DFT results

With hybrid DFT (HSE06), we obtain for BiLaO2Te (Cmcm) a theoretical lowest direct bandgap of 1.96 eV.

With hybrid DFT (HSE06), we obtain for VGaO4 (I-4) a theoretical lowest direct bandgap of 5.28 eV.

With hybrid DFT (HSE06), we obtain for Nb3Ga7Ca6O24 (R-3c) a theoretical lowest direct bandgap of 4.24 eV.

With hybrid DFT (HSE06), we obtain for Cs2PbBi2Te5 (R3m) a theoretical lowest direct bandgap of 1.45 eV.

With hybrid DFT (HSE06), we obtain for Li3C2N3O (P3m1) a theoretical lowest direct bandgap of 4.20 eV, a density ρ of 1.63 g cm⁻³ and an E_compound − E_competing phases of 116 meV/atom.

Calculations on AgH3F4 (R-3) with hybrid DFT (HSE06) yield a theoretical lowest direct bandgap of 4.54 eV.

With hybrid DFT (HSE06), we obtain for HgAg2CaCl6 (R-3) a theoretical lowest direct bandgap of 3.12 eV.

With hybrid DFT (HSE06), we obtain for TaNaCs2O4 (P21/m) a theoretical lowest direct bandgap of 5.69 eV and a theoretical SOC-corrected band gap of 5.66 eV.